1. ordered Zr0.5Ti0.5Se1.25Te0.75 [P1], neutral Zr vacancy (V(Zr)) (next to 4 Se and 2 Te), 36-atom cell, μi = μi(pure element): mBEEF (remark: doubtful: it includes the strain energy of another functional's geometry) defect formation energy 5.29 eV